Simulation summary

Within HSE06-D3(BJ)//r²SCAN+rVV10, the reaction Si-H* + aniline → Si-NHPh* + H2 on OH/H-terminated Si(100)-(2×1) (one of each per dimer, all OH on the same side of the dimer row) (A = 1.18 nm² per cell) (remark: r2SCAN+rVV10 missed its lab check on barriers) is found to have an ETS − EIS, with the adsorbed state as initial state (IS) of 1.85 eV and a transition-state energy relative to the separated reactants of 1.01 eV.
Within rev-vdW-DF2//r²SCAN+rVV10, the reaction HfCp(OMe)3 → Hf(C5H5)(OMe)2* + OMe* (HfCp(OMe)3 = (cyclopentadienyl)trimethoxohafnium) on amorphous TiO2 with 4.1 OH/nm² (A = 1.46 nm² per cell) (remark: r2SCAN+rVV10 missed its lab check on barriers; one patch of a glass that a learned potential made; the saddle may be that of another motion) is found to have an ETS − EIS, with the adsorbed state as initial state (IS) of 0.55 eV and a transition-state energy relative to the separated reactants of -1.31 eV.
Within ωB97M-V//r²SCAN+rVV10, the reaction O-H* + HfI4 → O-HfI3* + HI (first ligand exchange) on low-cristobalite SiO2(101) with 4.9 single silanol groups per square nanometre (A = 1.63 nm² per surface cell) (remark: r2SCAN+rVV10 missed its lab check on barriers; a lower path may exist) is found to have a surface reaction barrier from the adsorbed reactant, E_act of 0.51 eV, a transition-state energy relative to the separated reactants of -0.66 eV, a reverse barrier from an intermediate of 0.35 eV and an overall reaction barrier, maximum energy rise from any state to a subsequent state, including product desorption of 0.70 eV.
The reaction Si2H6(g) → SiH3* + SiH3* (dissociative adsorption; the two halves go to neighbouring atoms of two dimers in one row) at whichever two nearby dimer atoms give the lowest path (bare Ge and bare Ge) on clean Si(001)-2×1 with its outermost two layers replaced by Ge (A = 2.36 nm² per surface cell) was studied in rev-vdW-DF2//r²SCAN+rVV10 (remark: r2SCAN+rVV10 missed its lab check on barriers), where its surface reaction barrier from the adsorbed reactant, E_act equals 1.01 eV, its transition-state energy relative to the separated reactants equals 0.54 eV, its reverse barrier height Eb,rev equals 1.91 eV and its overall energy barrier (largest rise from any state to a later one) equals 1.01 eV.